Ba2AgIn2 (010) surface (C2/m, #12), 5.2-Å-thick slab; HISS; DOS near E_F (about ±0.2 eV): 0.669 states/eV per atom
Ti4AuZn (110) surface (P4/mmm, #123), 4.2-Å-thick slab; r2SCAN; work function φ: 4.10 eV
HfTaNbC3 (P3m1, #156), Si_C center (site 5 of 6), 1 out of 24; HSE06; DOS near E_F (about ±0.4 eV): 0.251 states/eV per atom
TaNb4Fe (C2/m, #12); HSE06; ΔH_f: 0.07 eV/atom
Co3AuSn2 (P-3m1), (10-10) surface, 7.5 Å film; HSE06; work function φ: 4.51 eV
PtNiAgAl3 (P3m1), (11-20) surface, 5.8 Å film; HSE06 (remark: doubtful: it includes the strain energy of another functional's geometry); E_surf: 1.37 J/m²
MgLa2Sn8 (Cmmm, #65), Ga_Sn center (site 2 of 3), 1 out of 24; HSE12s (remark: doubtful: it relaxed to a cell whose proportions differ from the given one's by over 8%); DOS near E_F (about ±0.4 eV): 0.447 states/eV per atom
WAlO4 (010) surface (Cmmm, #65), 6.6-Å-thick slab; PBEsol; E_surf: 0.81 J/m²
ScCl3 (R-3, #148); LDA (remark: doubtful: it includes the strain energy of another functional's geometry); ΔH_f: -2.36 eV/atom; vs observed: formation enthalpy -925.1 kJ/mol (298 K)
Fe5Ga (100) surface (C2/m, #12), 10.3-Å-thick slab; HSE06 (remark: doubtful: it includes the strain energy of another functional's geometry); E_surf: 2.09 J/m²
In2Ge2O7 (Fd-3m, #227), Mn_Ge center, 1 out of 8; PBE0; calculated largest energy gap near the Fermi level: 3.934 eV; calculated E_gap (HOMO-LUMO): 3.934 eV; total spin moment m_s of the cell: 3 Bohr magnetons; largest atomic spin magnetic moment: 2.764 Bohr magnetons; vs observed: undoped In2Ge2O7 (C2/m): band gap 4.43 eV
Ag3Al7, (110) film, about 12 Å thick ({551} on the underlying cubic axes), with In for the outermost Al; HSE06; DOS near E_F (about ±0.2 eV): 0.323 states/eV per atom